{"formula": "BaCo2Sn2", "sg": "#139", "xc": "r²SCAN", "remark": "doubtful: it includes the strain energy of another functional's geometry", "formation energy [eV/atom]": -0.09}
{"formula": "AgMnSnSe4", "sg": "#74", "xc": "AM05", "remark": "doubtful: it includes the strain energy of another functional's geometry", "formation energy [eV/atom]": -0.30}